Task: estimate the r2SCAN meta-GGA result for YSc4Pd5 [No. 123].
Answer: mean atomic volume 18.6 Å³ per atom

Task: estimate the EAM (force field) result for FeCu2Co2Pt4 [Cm].
Answer: mean atomic volume 12.6 Å³ per atom

Task: estimate the HSE06 hybrid DFT result for ordered Pb2SnSTe0.5Se1.5 [No. 8].
Answer: mean atomic volume 28.9 Å³ per atom

Q: What does GGA-PBEsol give for CaZn3In4N4 [I4mm]?
A: The mean atomic volume is 16.0 Å³ per atom.